Computed values

PBEsol run on GaAlN2 (C2/m) finished: formation energy per atom = -0.74 eV atom⁻¹
PBEsol run on GaSc5LaN7 (No. 8) finished: formation energy per atom = -1.61 eV atom⁻¹
PBEsol run on ScCu2GaO4 (P312) finished: formation energy per atom = -1.89 eV atom⁻¹
RPBE run on SiGe (P63/mmc) finished: formation energy per atom = 0.39 eV atom⁻¹
PBEsol run on NiFe3Li4O8 (No. 166) finished: formation energy per atom = -1.58 eV atom⁻¹
LDA run on WTa6C7 (No. 12) finished: formation energy per atom = -0.61 eV atom⁻¹
PBEsol run on InGaSb2Te6, two-dimensional structure finished: formation energy per atom = -0.12 eV atom⁻¹
PET-OMat-S (machine-learned potential) run on CoFeSi (No. 164) finished: formation energy per atom = -0.42 eV atom⁻¹